First-principles data

alpha-quartz GeO2 in P3121, Si on Ge's site next to Y on Ge's site, charge -1, C1 symmetry, local vibrational mode: the 6th highest of 7, in a phonon gap
functional: r2SCAN meta-GGA
remark: the structure may be metastable in r2SCAN
angle of the motion from the c axis (for the defect's Si): 54 degrees